First-principles data

Crystal	System	Theory	Remark	Binding energy of the Ta 4f7/2 photoemission line (zero at the Fermi level, calibrated using one measured line) [eV]	Ta 4f7/2 binding energy shift relative to the substrate peak [eV]	Initial-state contribution to the substrate-referenced tantalum 4f7/2 binding-energy shift [eV]	Core-hole screening contribution to the Ta 4f7/2 BE shift relative to the substrate signal [eV]
bare Ta(110)	surface Ta atom (bonded to H and 10 Ta, and to C and Cl of the adsorbate; 0.1 Å above the adsorbate-free surface's top heavy atom) beside reacted AlMe2Cl (split into C2H5Al (on Ta), H (on Ta) and Cl (on Ta)), coverage 0.81 per nm²	r²SCAN ΔSCF on r²SCAN+rVV10 geometries	its lab check passed, but had no case like this; other products may be lower	22.44	0.88	0.98	-0.10